Computed values

With r2SCAN, we obtain for Ag3SiS4 [I-42m] a crystallographic density D$_{x}$ of 4.59 g cm⁻³, an energy relative to competing phases of 29 meV atom⁻¹, an E$_{coh}$ per atom of 3.48 eV per atom and a total density of states (TDOS) at E$_{F}$ of 0.90 per eV per atom.
With r2SCAN, we obtain for trigonal K$_{3}$Nb$_{3}$O$_{6}$(BO$_{3}$)$_{2}$ [P31m] a crystallographic density D$_{x}$ of 3.82 g cm⁻³, an energy relative to competing phases of -10 meV atom⁻¹ and an E$_{coh}$ per atom of 6.16 eV per atom.